Compound & Space group & Method & Result \\
\hline
SrMnO4 & P21/c & r2SCAN+U & electron effective mass m* 6.20 m₀ \\
tetragonal Cu1 Ti4 Zr1 & P4/mmm & r²SCAN & interband contribution to ε$_{2}$ at 0.5 eV 85; interband contribution to ε$_{2}$ at 0.75 eV 57; interband contribution to ε$_{2}$ at 1 eV 50; interband contribution to ε$_{2}$ at 1.25 eV 40; interband contribution to ε$_{2}$ at 1.5 eV 34; interband contribution to ε$_{2}$ at 2 eV 23 \\
monoclinic Ir2 Rh1 Te6 & C2/m & r²SCAN & average QTAIM charge of Rh -0.19 e; average QTAIM charge of Ir -0.40 e; average QTAIM charge of Te 0.17 e \\
Sc4Ag & I4/mmm & r²SCAN & width of the hyperbolic frequency range 0.00 eV; average interband ε₂ between 800 and 2500 nm 29 \\
triclinic C$_{10}$H$_{28}$Co$_{2}$N$_{2}$O$_{18}$ & P$\bar{1}$ & r2SCAN+U+rVV10 & N-site V$_{zz}$ 4.00 ×10²¹ V/m²; EFG asymmetry parameter η at the N site 0.06; absolute value of eQV_zz/h at the nitrogen nucleus 1.98 MHz; highest NQR transition frequency for N 1.51 MHz; Co-site V$_{zz}$ -12.2 ×10²¹ V/m²; EFG asymmetry parameter η at the Co site 0.52 \\
monoclinic C2 N1 O1 Ti4 & P2/m & r²SCAN & O-site V$_{zz}$ -0.41 ×10²¹ V/m²; EFG asymmetry parameter η at the O site 0.52; absolute value of eQV_zz/h at the oxygen nucleus 0.252 MHz; highest NQR transition frequency for O 0.072 MHz; N-site V$_{zz}$ -0.33 ×10²¹ V/m²; EFG asymmetry parameter η at the N site 0.69 \\
Sc8PtZn2 & C2/m & r²SCAN & C46 -0.1 GPa \\
orthorhombic Al2 Ga1 Mg8 & Immm & r²SCAN & interband contribution to ε$_{2}$ at 0.5 eV 77; interband contribution to ε$_{2}$ at 0.75 eV 36; interband contribution to ε$_{2}$ at 1 eV 27; interband contribution to ε$_{2}$ at 1.25 eV 47; interband contribution to ε$_{2}$ at 1.5 eV 79; interband contribution to ε$_{2}$ at 2 eV 34 \\